Relaxed structures from a DFT study of Ge on In's site at the In core of the Lomer edge dislocation in InP (F-43m)

They can include metastable forms and reference structures, such as a clean host or a free molecule. Learned potentials proposed many of the starting structures, and made any amorphous part.

The defect in the dipole's cell (GeIn279P280, charge +1), relaxed in r2SCAN:
560
Lattice="20.6708 -20.9767 -2.0937 20.6722 20.9767 2.0832 0 0 16.707" pbc="T T T"
In 20.692 -18.764 -0.006
P 22.849 -17.254 -0.006
P 18.725 -17.206 -0.006
In 21.264 -12.773 -0.005
In 25.401 -12.805 -0.005
In 17.208 -12.643 -0.004
In 13.131 -12.444 -0.004
P 27.577 -11.377 -0.02
P 23.354 -11.265 -0.007
P 19.286 -11.201 -0.005
P 11.022 -11.093 -0.003
P 15.233 -11.095 -0.004
In 8.952 -6.916 -0.003
In 13.092 -6.916 -0.003
In 17.19 -6.834 -0.003
In 21.204 -6.743 -0.005
In 25.363 -6.741 -0.007
In 29.584 -6.648 -0.007
In 33.803 -6.648 -0.008
P 11.021 -5.532 -0.003
P 6.931 -5.435 -0.005
P 15.113 -5.435 -0.001
P 19.128 -5.23 -0.004
P 23.243 -5.231 -0.006
P 27.418 -5.177 -0.007
P 35.969 -5.177 -0.01
P 31.694 -5.06 -0.008
In 9.653 -1.229 -0.004
In 12.391 -1.23 -0.003
In 5.701 -0.863 -0.003
In 16.343 -0.863 -0.003
In 1.553 -0.775 -0.001
In 20.491 -0.775 -0.005
In 24.693 -0.736 -0.006
In 38.694 -0.736 -0.01
In 28.971 -0.644 -0.007
In 34.416 -0.644 -0.009
P 11.022 3.359 1.938
P 20.228 -20.21 2.083
In 23.115 -15.784 2.085
In 18.998 -15.741 2.084
P 25.272 -14.307 2.085
P 21.107 -14.248 2.084
P 17.116 -14.077 2.085
In 19.297 -9.755 2.084
In 23.365 -9.761 2.082
In 27.559 -9.81 2.075
In 11.022 -9.689 2.085
In 15.217 -9.691 2.085
P 8.922 -8.32 2.086
P 13.121 -8.32 2.086
P 17.273 -8.253 2.086
P 25.461 -8.268 2.077
P 21.317 -8.221 2.083
P 29.622 -8.208 2.079
In 11.022 -4.125 2.085
In 7.063 -4.02 2.082
In 14.981 -4.02 2.087
In 18.903 -3.77 2.086
In 23.023 -3.744 2.082
In 27.266 -3.662 2.081
In 36.122 -3.662 2.079
In 31.694 -3.507 2.081
P 9.068 -2.575 2.083
P 12.975 -2.575 2.085
P 5.252 -2.284 2.089
P 16.792 -2.284 2.09
P 20.887 -2.226 2.085
P 25.05 -2.209 2.083
P 38.337 -2.208 2.078
P 29.366 -2.115 2.081
P 34.021 -2.115 2.079
In 8.442 2.029 2.054
In 13.602 2.029 2.053
In 4.18 2.171 2.089
In 17.865 2.171 2.086
In 22.023 2.212 2.083
In 26.108 2.253 2.082
In 37.28 2.253 2.078
In 29.918 2.763 2.08
In 33.47 2.763 2.08
P 6.422 3.623 2.097
P 15.622 3.623 2.095
P 19.867 3.722 2.084
P 23.991 3.77 2.082
P 27.811 4.075 2.081
P 35.577 4.076 2.08
P 31.694 4.477 2.08
In 8.981 7.992 2.101
In 13.064 7.992 2.101
In 17.315 8.171 2.085
In 21.452 8.203 2.083
In 25.508 8.333 2.082
In 29.584 8.532 2.08
P 11.022 9.612 2.086
P 15.139 9.6 2.071
P 19.362 9.711 2.082
P 23.43 9.775 2.081
P 27.483 9.882 2.081
In 25.526 14.143 2.08
In 17.353 14.235 2.083
In 21.512 14.234 2.082
P 19.473 15.746 2.082
P 23.587 15.747 2.081
In 20.697 -18.765 4.171
P 22.855 -17.26 4.171
P 18.726 -17.209 4.171
In 21.258 -12.773 4.172
In 25.389 -12.8 4.174
In 17.205 -12.643 4.173
In 13.13 -12.444 4.174
P 23.343 -11.261 4.172
P 27.551 -11.348 4.172
P 19.281 -11.2 4.173
P 11.022 -11.091 4.175
P 15.23 -11.094 4.174
In 8.952 -6.914 4.174
In 13.091 -6.914 4.174
In 17.188 -6.832 4.174
In 21.202 -6.742 4.172
In 25.362 -6.742 4.167
In 29.583 -6.65 4.169
In 33.804 -6.65 4.168
P 11.021 -5.529 4.175
P 6.932 -5.432 4.172
P 15.111 -5.432 4.177
P 19.127 -5.229 4.175
P 23.242 -5.231 4.17
P 27.417 -5.177 4.169
P 35.97 -5.177 4.167
P 31.694 -5.062 4.168
In 9.653 -1.224 4.168
In 12.39 -1.224 4.169
In 1.561 -0.773 4.177
In 5.728 -0.843 4.169
In 16.315 -0.843 4.169
In 20.483 -0.773 4.174
In 24.69 -0.736 4.171
In 38.697 -0.736 4.166
In 28.97 -0.645 4.17
In 34.417 -0.645 4.168
P 7.953 0.636 4.161
P 14.091 0.636 4.16
P 3.751 0.732 4.179
P 18.293 0.732 4.176
P 22.487 0.766 4.171
P 26.702 0.829 4.171
P 36.686 0.829 4.167
P 30.577 1.379 4.168
P 32.81 1.38 4.168
In 11.022 4.85 4.155
In 6.638 5.11 4.189
In 15.407 5.11 4.187
In 19.6 5.193 4.175
In 23.718 5.235 4.172
In 27.698 5.51 4.17
In 35.689 5.511 4.168
In 31.694 5.831 4.169
P 8.91 6.447 4.186
P 13.134 6.447 4.185
P 17.443 6.669 4.176
P 21.608 6.729 4.172
P 25.599 6.899 4.17
P 29.589 7.14 4.169
P 33.799 7.14 4.168
In 11.023 11.177 4.183
In 15.157 11.166 4.166
In 19.351 11.215 4.171
In 23.419 11.222 4.17
In 27.498 11.285 4.169
P 17.255 12.709 4.168
P 25.443 12.724 4.169
P 13.094 12.769 4.172
P 21.399 12.755 4.17
In 19.694 17.233 4.171
In 23.812 17.207 4.171
P 21.829 18.751 4.171
P 11.022 3.219 6.231
P 20.228 -20.21 6.259
In 23.117 -15.784 6.259
In 18.998 -15.742 6.26
P 25.276 -14.312 6.259
P 21.107 -14.249 6.26
P 17.116 -14.078 6.261
In 19.293 -9.753 6.261
In 23.359 -9.757 6.26
In 27.546 -9.792 6.258
In 11.022 -9.688 6.263
In 15.215 -9.689 6.262
P 8.923 -8.318 6.264
P 13.12 -8.317 6.264
P 17.27 -8.251 6.263
P 25.451 -8.257 6.259
P 21.312 -8.218 6.261
P 29.621 -8.205 6.258
In 11.022 -4.116 6.26
In 7.065 -4.014 6.259
In 14.979 -4.014 6.264
In 18.896 -3.763 6.26
In 23.021 -3.745 6.26
In 27.264 -3.663 6.258
In 36.123 -3.663 6.256
In 31.694 -3.509 6.257
P 9.068 -2.566 6.259
P 12.975 -2.567 6.261
P 5.259 -2.274 6.26
P 16.785 -2.273 6.26
P 20.885 -2.226 6.262
P 25.049 -2.209 6.259
P 38.338 -2.209 6.255
P 29.365 -2.116 6.258
P 34.022 -2.116 6.256
In 8.503 2.016 6.26
In 13.541 2.016 6.258
In 4.203 2.18 6.266
In 17.841 2.18 6.263
In 22.018 2.212 6.26
In 26.107 2.252 6.259
In 37.281 2.252 6.255
In 29.918 2.762 6.257
In 33.469 2.762 6.257
P 6.454 3.61 6.266
P 15.59 3.61 6.264
P 19.86 3.716 6.261
P 23.989 3.767 6.259
P 27.811 4.074 6.257
P 35.577 4.074 6.256
P 31.694 4.476 6.257
In 8.941 8.021 6.274
In 13.104 8.02 6.273
In 17.327 8.176 6.264
In 21.459 8.204 6.261
In 25.511 8.333 6.259
In 29.585 8.533 6.258
P 11.022 9.608 6.265
P 15.165 9.628 6.263
P 19.373 9.716 6.261
P 23.435 9.777 6.259
P 27.485 9.883 6.258
In 25.528 14.145 6.257
In 17.354 14.235 6.257
In 21.513 14.234 6.259
P 19.474 15.746 6.258
P 23.589 15.747 6.26
In 20.697 -18.765 8.347
P 22.855 -17.26 8.346
P 18.726 -17.209 8.348
In 21.257 -12.773 8.347
In 25.389 -12.8 8.344
In 17.205 -12.644 8.349
P 23.343 -11.261 8.347
P 27.551 -11.349 8.345
P 19.281 -11.2 8.349
In 21.2 -6.739 8.35
In 29.583 -6.649 8.346
In 33.805 -6.649 8.345
P 6.933 -5.429 8.349
P 27.416 -5.176 8.348
P 35.971 -5.177 8.345
P 31.694 -5.061 8.346
In 9.653 -1.22 8.35
In 20.481 -0.77 8.349
In 24.69 -0.736 8.348
In 38.698 -0.736 8.343
In 28.97 -0.645 8.346
In 34.417 -0.645 8.344
P 18.293 0.734 8.349
P 22.487 0.766 8.348
P 26.702 0.828 8.347
P 36.686 0.829 8.343
P 30.577 1.379 8.345
P 32.81 1.379 8.345
In 15.398 5.106 8.35
In 19.598 5.192 8.349
In 23.718 5.234 8.348
In 27.699 5.509 8.346
In 35.689 5.51 8.345
In 31.694 5.83 8.345
P 17.44 6.665 8.349
P 21.608 6.727 8.348
P 25.599 6.898 8.347
P 29.589 7.139 8.346
P 33.799 7.139 8.345
In 15.17 11.184 8.35
In 19.357 11.219 8.349
In 23.423 11.224 8.347
In 27.5 11.287 8.347
P 17.265 12.719 8.349
P 25.446 12.726 8.346
P 21.404 12.759 8.349
In 19.695 17.232 8.348
In 23.82 17.214 8.345
P 21.831 18.751 8.348
In 13.13 -12.444 8.35
P 11.022 -11.092 8.351
P 15.23 -11.094 8.35
In 8.953 -6.91 8.351
In 13.09 -6.91 8.351
In 17.187 -6.83 8.351
In 25.362 -6.741 8.351
P 11.021 -5.522 8.351
P 15.111 -5.429 8.353
P 19.124 -5.224 8.35
P 23.241 -5.23 8.35
In 12.391 -1.22 8.351
In 1.563 -0.77 8.352
In 5.726 -0.844 8.35
In 16.317 -0.844 8.351
P 7.94 0.627 8.351
P 14.104 0.627 8.35
P 3.751 0.734 8.352
In 11.022 4.81 8.351
In 6.646 5.106 8.352
P 8.918 6.442 8.351
P 13.127 6.442 8.35
In 11.023 11.177 8.351
P 13.095 12.771 8.35
P 20.228 -20.21 10.436
In 23.116 -15.784 10.432
In 18.998 -15.742 10.436
P 25.272 -14.308 10.432
P 21.107 -14.248 10.436
P 17.116 -14.078 10.438
In 19.296 -9.754 10.438
In 23.365 -9.761 10.436
In 27.559 -9.81 10.441
In 11.022 -9.688 10.439
In 15.216 -9.69 10.438
P 8.922 -8.319 10.438
P 13.121 -8.318 10.438
P 17.272 -8.252 10.439
P 25.461 -8.267 10.44
P 21.316 -8.221 10.437
P 29.621 -8.208 10.436
In 11.022 -4.116 10.441
In 7.065 -4.014 10.437
In 14.979 -4.014 10.442
In 18.896 -3.762 10.439
In 23.02 -3.743 10.437
In 27.265 -3.661 10.435
In 36.123 -3.661 10.433
In 31.694 -3.507 10.434
P 9.069 -2.565 10.44
P 12.975 -2.566 10.441
P 5.259 -2.273 10.441
P 16.785 -2.273 10.442
P 20.884 -2.224 10.437
P 25.049 -2.208 10.436
P 38.338 -2.208 10.432
P 29.366 -2.115 10.435
P 34.022 -2.115 10.433
In 8.503 2.016 10.443
In 13.541 2.016 10.441
In 4.203 2.18 10.438
In 17.841 2.18 10.435
In 22.018 2.212 10.436
In 26.107 2.252 10.435
In 37.281 2.252 10.432
In 29.918 2.762 10.434
In 33.469 2.762 10.434
P 6.454 3.61 10.437
P 15.59 3.61 10.435
P 19.86 3.716 10.437
P 23.989 3.767 10.436
P 27.811 4.074 10.434
P 35.577 4.074 10.433
P 31.694 4.476 10.434
In 8.941 8.02 10.429
In 13.104 8.02 10.428
In 17.326 8.176 10.434
In 21.459 8.204 10.435
In 25.511 8.333 10.434
In 29.585 8.532 10.434
P 11.022 9.608 10.437
P 15.164 9.628 10.436
P 19.372 9.715 10.436
P 23.435 9.777 10.435
P 27.485 9.882 10.434
In 25.529 14.147 10.434
In 17.355 14.235 10.441
In 21.516 14.237 10.437
P 19.475 15.746 10.438
P 23.592 15.752 10.435
P 11.022 3.219 10.47
In 20.692 -18.764 12.525
P 22.849 -17.254 12.524
P 18.725 -17.206 12.525
In 21.264 -12.773 12.524
In 25.401 -12.805 12.522
In 17.208 -12.643 12.526
In 13.131 -12.444 12.527
P 27.577 -11.377 12.536
P 23.353 -11.265 12.525
P 19.286 -11.201 12.526
P 11.022 -11.093 12.527
P 15.232 -11.095 12.526
In 8.952 -6.914 12.527
In 13.092 -6.914 12.527
In 17.189 -6.832 12.527
In 21.203 -6.742 12.525
In 25.363 -6.741 12.524
In 29.584 -6.648 12.522
In 33.803 -6.648 12.521
P 11.022 -5.529 12.526
P 6.932 -5.432 12.524
P 15.112 -5.433 12.529
P 19.128 -5.229 12.525
P 23.243 -5.231 12.525
P 27.417 -5.176 12.524
P 35.97 -5.177 12.521
P 31.694 -5.06 12.522
In 9.654 -1.224 12.532
In 12.39 -1.224 12.533
In 1.562 -0.772 12.528
In 5.728 -0.843 12.533
In 16.315 -0.843 12.533
In 20.483 -0.772 12.525
In 24.69 -0.736 12.525
In 38.697 -0.735 12.52
In 28.97 -0.644 12.523
In 34.417 -0.644 12.521
P 7.953 0.636 12.541
P 14.091 0.636 12.54
P 3.751 0.732 12.525
P 18.292 0.732 12.523
P 22.487 0.767 12.525
P 26.702 0.829 12.524
P 36.686 0.83 12.521
P 30.577 1.38 12.523
P 32.81 1.38 12.522
In 11.022 4.85 12.546
In 6.638 5.11 12.514
In 15.407 5.109 12.512
In 19.6 5.192 12.522
In 23.718 5.235 12.524
In 27.698 5.51 12.523
In 35.689 5.51 12.521
In 31.694 5.83 12.522
P 8.91 6.447 12.516
P 13.134 6.446 12.515
P 17.443 6.669 12.523
P 21.608 6.728 12.524
P 25.599 6.899 12.523
P 29.589 7.139 12.522
P 33.799 7.14 12.522
In 11.023 11.177 12.519
In 15.158 11.166 12.533
In 19.351 11.215 12.526
In 23.42 11.223 12.523
In 27.499 11.286 12.522
P 17.255 12.709 12.531
P 25.444 12.724 12.522
P 13.095 12.769 12.528
P 21.4 12.756 12.524
In 19.696 17.234 12.525
In 23.82 17.214 12.524
P 21.832 18.753 12.523
P 20.223 -20.21 14.613
In 23.139 -15.785 14.612
In 19.009 -15.741 14.613
P 25.317 -14.313 14.612
P 21.125 -14.25 14.613
P 17.123 -14.078 14.615
In 19.297 -9.755 14.614
In 23.366 -9.761 14.613
In 27.556 -9.805 14.612
In 11.022 -9.689 14.615
In 15.217 -9.691 14.615
P 8.922 -8.32 14.615
P 13.121 -8.32 14.615
P 17.273 -8.253 14.615
P 25.46 -8.265 14.612
P 21.317 -8.221 14.613
P 29.622 -8.206 14.611
In 11.022 -4.125 14.616
In 7.063 -4.02 14.614
In 14.982 -4.02 14.619
In 18.904 -3.77 14.613
In 23.023 -3.744 14.613
In 27.266 -3.662 14.612
In 36.122 -3.662 14.609
In 31.694 -3.506 14.611
P 9.069 -2.575 14.616
P 12.975 -2.576 14.618
P 5.252 -2.284 14.612
P 16.792 -2.284 14.612
P 20.887 -2.226 14.613
P 25.05 -2.208 14.613
P 38.337 -2.208 14.608
P 29.366 -2.114 14.611
P 34.021 -2.114 14.61
In 8.442 2.029 14.649
In 13.602 2.029 14.647
In 4.18 2.172 14.616
In 17.864 2.171 14.613
In 22.023 2.213 14.614
In 26.108 2.253 14.613
In 37.28 2.253 14.609
In 29.918 2.763 14.611
In 33.469 2.763 14.611
P 6.422 3.623 14.607
P 15.622 3.623 14.604
P 19.867 3.722 14.614
P 23.991 3.77 14.613
P 27.811 4.075 14.611
P 35.577 4.076 14.61
P 31.694 4.477 14.611
In 8.98 7.992 14.601
In 13.064 7.992 14.6
In 17.315 8.171 14.613
In 21.452 8.203 14.612
In 25.508 8.333 14.611
In 29.584 8.532 14.611
P 11.022 9.612 14.616
P 15.139 9.6 14.628
P 19.362 9.711 14.615
P 23.43 9.775 14.612
P 27.483 9.882 14.611
In 25.527 14.145 14.61
In 17.354 14.236 14.615
In 21.512 14.234 14.612
P 19.473 15.746 14.613
P 23.588 15.747 14.609
P 11.022 3.359 14.764
P 7.921 0.602 16.705
P 14.123 0.602 16.704
P 3.74 0.73 16.706
P 18.304 0.73 16.703
P 22.492 0.767 16.702
P 26.704 0.829 16.701
P 36.684 0.83 16.697
P 30.577 1.38 16.699
P 32.81 1.38 16.699
Ge 11.023 4.843 16.704
In 6.669 5.07 16.705
In 15.376 5.069 16.703
In 19.577 5.192 16.702
In 23.707 5.236 16.701
In 27.694 5.511 16.7
In 35.694 5.511 16.698
In 31.694 5.831 16.699
P 9.047 6.347 16.705
P 12.998 6.347 16.704
P 17.399 6.663 16.703
P 21.591 6.727 16.702
P 25.592 6.898 16.7
P 29.587 7.139 16.699
P 33.801 7.139 16.699
In 11.023 11.181 16.704
In 15.16 11.172 16.703
In 19.35 11.215 16.702
In 23.419 11.222 16.7
In 27.498 11.285 16.699
P 17.256 12.711 16.702
P 25.442 12.723 16.698
P 13.094 12.77 16.704
P 21.398 12.755 16.7
In 19.693 17.233 16.701
In 23.812 17.207 16.698
P 21.829 18.751 16.699
